Calculations on Ga$_{4}$PAs$_{2}$Sb in R3m, #160 with PET-OMat-S (machine-learned potential) yield a lowest optical phonon at the zone centre (negative if imaginary) of 41.20 cm⁻¹, a mean lattice thermal conductivity at 300 K of 14.86 W/(m K), a lattice thermal conductivity across the c axis at 300 K of 17.03 W/(m K), a lattice thermal conductivity along the c axis at 300 K of 10.51 W/(m K) and a mean lattice thermal conductivity at 300 K with a single isotope of each element of 15.14 W/(m K).
Calculations on magnesium vanadium iodide (MgVI$_{4}$) in R-3m, #166 (+3.6% [11-20] uniaxial strain) with LDA yield a lowest optical phonon at the zone centre (negative if imaginary) of 21.49 cm⁻¹.
With PBEsol, we obtain for tantalum niobium silicide (Ta$_{2}$NbSi$_{6}$) in C222, #21 a lowest optical phonon at the zone centre (negative if imaginary) of 113.1 cm⁻¹, an electron-phonon coupling constant λ of 0.381 and an electrons' mean free path at 300 K of 7.497 nm.
With r2SCAN, we obtain for intermetallic MnCuZn$_{6}$ in P4/mmm, #123 ((001) in-plane biaxial strain of +2%, no out-of-plane cell relaxation) a lowest optical phonon at the zone centre (negative if imaginary) of 73.04 cm⁻¹.
With HSEsol, we obtain for Ta2GaC MAX phase in P63/mmc (+2.4% uniaxial strain along [1-100]) a lowest optical phonon at the zone centre (negative if imaginary) of 65.86 cm⁻¹.
Calculations on intermetallic SrMgPd$_{2}$Zn in I-4m2, #119 with PBEsol yield a lowest optical phonon at the zone centre (negative if imaginary) of 91.71 cm⁻¹, a resistivity from phonons at 300 K (in the basal plane) of 8.461 μΩ cm, a resistivity from phonons at 300 K (along c) of 10.71 μΩ cm, an electron-phonon coupling constant λ of 0.191 and an electrons' mean free path at 300 K of 18.38 nm.
Calculations on SBr in Aea2, #41 with r2SCAN+D3(BJ) (remark: doubtful: it relaxed to a cell whose proportions differ from the given one's by over 8%) yield a lowest optical phonon at the zone centre (negative if imaginary) of 27.88 cm⁻¹.
Calculations on KInO2 in P63/mmc with r2SCAN+D4 yield a lowest optical phonon at the zone centre (negative if imaginary) of 55.13 cm⁻¹, a mean electronic relative permittivity of 3.598, a long-wavelength refractive index (mean over directions) of 1.897 and a birefringence (extraordinary less ordinary index) of -0.161.